compound & space group & system & functional & remark & calculated optical gap [eV] & measured \\
\hline
Li(H2SeO3)(HSeO3) & Pc & on the r2SCAN structure & r²SCAN with independent particles and HSE06's gap, where absorption reaches 1 per μm & by direct transitions alone, 0.15 eV above the indirect gap & 6.01 & optical gap 4.9 eV (single crystal, 293 K, optical absorption edge) \\